[r2SCAN+rVV10] Mo/o-ZrO₂/Mo stack in short circuit ((001)-oriented Pca2_1 film, (110)-oriented metal), 8 cation planes thick, bcc Mo strained to fit the film, abrupt single-domain model, polarization counted from cubic fluorite, with 1/2 O added and 1/2 H added for each outermost cation at its top interface, polarized toward the top interface, at the interface that the polarization points toward (remark: not checked against measurements): maximum height of the film's O atoms above its outermost cation plane = 1.36 Å